First-principles data

compound  symmetry  case  functional  density of states within about 0.4 eV of the Fermi level [states/eV per atom]
ScAgZn₆  Cmmm  P4/mmm atomic arrangement  SG4  0.312